DFT results

compound  symmetry  functional  remark  energy of mixing from U4B3C5 and Ce4B3C5 in the Pmm2 structure [meV/atom]
orthorhombic Ce3UB3C5  Pmm2, No. 25  SevenNet-0 (machine-learned potential)  doubtful: the cell and its end members may not have kept one structure  27.32